Simulation summary

CaGaN (P4/nmm); r²SCAN+rVV10; bulk modulus K: 87 GPa
LN-type ZnTiO3; Boltzmann equation in r²SCAN; Wigner coherence term as a fraction of the total lattice thermal conductivity at 300 K (r2SCAN, Boltzmann transport): 11.08 %; max-to-min anisotropy ratio of the phonon thermal conductivity at 300 K from r²SCAN BTE calculations: 1.10; lattice thermal conductivity along the least conductive direction at 300 K (BTE, r2SCAN): 5.18 W/(m K); ⟨Γ/ω⟩ (phonon BTE, r2SCAN, 300 K): 3.35 %; orientation-averaged phonon thermal conductivity at 300 K from r²SCAN Boltzmann transport calculations: 5.35 W/(m K); r²SCAN κ_l,avg at T = 300 K and grain size d = 20 nm: 2.66 W/(m K)
Hf3AlC4 (Pm-3m); r2SCAN meta-GGA; D_calc: 10.56 g/cm^3; decomposition energy (negative if stable): 293 meV/atom; E_coh per atom: 7.22 eV per atom; Fermi-level density of states: 0.36 per eV per atom
Pd4Ag3 (Immm), (110) surface; r2SCAN meta-GGA; surface energy σ: 1.26 J m⁻²